Q: What does a mean-field microkinetic model on rev-vdW-DF2 (worse than guessing on published processes) give for thermal atomic layer deposition of Mo5Si3 on the Si-terminated Mo5Si3(110) surface from MoH2Cp2 followed by Si3H8 (doses: 10 Pa for 2 s then 100 Pa for 10 s, with 5 s purges) (remark: this model missed its lab check; the model has no sink for the precursor's carbon, so any that stays limits growth; no growth of Mo5Si3, with solid SiC favoured; that may be false, as this functional puts deposition too far uphill)?
A: The net areal density of Mo atoms added per cycle at 100 °C is 0.00 atoms/nm², the net areal density of Si atoms added per cycle at 100 °C is 0.00 atoms/nm², the net areal density of Mo atoms added per cycle at 200 °C is 0.00 atoms/nm², the net areal density of Si atoms added per cycle at 200 °C is 0.00 atoms/nm², the net areal density of Mo atoms added per cycle at 300 °C is 0.00 atoms/nm² and the net areal density of Si atoms added per cycle at 300 °C is 0.00 atoms/nm².

Q: What does a mean-field microkinetic model on RPBE//rev-vdW-DF2 (worse than guessing on published processes) give for two-step (AB) thermal ALD of Mo on single-crystal Mo(111), A = Mo(CO)6, B = CH3OH (doses: 10 Pa for 2 s then 100 Pa for 10 s, with 5 s purges) (remark: this model missed its lab check; the model has no sink for the precursor's carbon, so any that stays limits growth; saturation is unsure, as dense layers rebuild the surface; unlimited, CVD-like growth from an endless supply of gas, with solid C favoured)?
A: The net areal density of Mo atoms added per cycle at 300 °C is 0.47 atoms/nm² and the net areal density of Mo atoms added per cycle at 400 °C is 29 atoms/nm².

Task: estimate the result of a mean-field microkinetic model on RPBE//rev-vdW-DF2 (worse than guessing on published processes) for thermal ALD MoSi2 (substrate: hexagonal MoSi2(10-11), termination: Si, pulse order: Mo(C6H6)2, Si2H6) (doses: 10 Pa for 2 s then 100 Pa for 10 s, with 5 s purges) (remark: this model missed its lab check; the model has no sink for the precursor's carbon, so any that stays limits growth; no growth of MoSi2; that may be false, as this functional puts deposition too far uphill).
Answer: net areal density of Mo atoms added per cycle at 400 °C 0.00 atoms/nm² and net areal density of Si atoms added per cycle at 400 °C 0.00 atoms/nm²